Calculated properties

## 4H-SiC (space group P6<sub>3</sub>mc), B on the C site adjacent to the H interstitial, 4H polytype, charge -1, spin 1/2, on the quasi-cubic site of C, about Cs symmetry, nucleus: B with 1 H at 1.31 Å and 4 Si at 1.93 to 1.99 Å, part of the defect, 1.31 Å from the atom with the most spin
DFT-HSE06 results
remark: this charge is never the stable one; rough, as it's sensitive to the k-mesh; in a test radical the isotropic part was over 25% off the all-electron value
¹¹B isotropic HFCC: 21.7 MHz
dipolar hyperfine coupling T of ¹¹B (A∥ = a<sub>iso</sub> + 2T): 2.96 MHz

## cubic BN, B monovacancy, charge -2, spin 1/2, about C3v symmetry, nucleus: B with 4 N at 1.56 Å, 3.83 Å from the atom with the most spin, mean of 3 alike
r2SCAN on HSE06 geometries results
remark: in a test radical the isotropic part was over 25% off the all-electron value
¹¹B isotropic HFCC: 1.78 MHz
dipolar hyperfine coupling T of ¹¹B (A∥ = a<sub>iso</sub> + 2T): 0.85 MHz

## α-quartz SiO<sub>2</sub>, B on the Si site adjacent to C on the O site, charge -1, spin 1, about C1 symmetry, nucleus: B with 3 O at 1.47 Å and 1 C at 1.59 Å, part of the defect, 1.59 Å from the atom with the most spin
r2SCAN on HSE06 geometries results
remark: in a test radical the isotropic part was over 25% off the all-electron value
¹¹B isotropic HFCC: -24.0 MHz
dipolar hyperfine coupling T of ¹¹B (A∥ = a<sub>iso</sub> + 2T): 1.92 MHz

## diamond cubic Si (space group Fd-3m), B at a substitutional site adjacent to Zn at a substitutional site, charge 0, spin 1/2, about Cs symmetry, nucleus: B with 3 Si at 2.04 Å, part of the defect, 4.29 Å from the atom with the most spin
PBEsol on HSE06 geometries results
remark: the ground state is unsure; probably depends on the cell's size
¹¹B isotropic HFCC: 0.46 MHz
dipolar hyperfine coupling T of ¹¹B (A∥ = a<sub>iso</sub> + 2T): -0.62 MHz
nuclear quadrupole coupling constant of ¹¹B: 3.10 MHz
spin density integrated over the atom's Voronoi cell: 0.013 electrons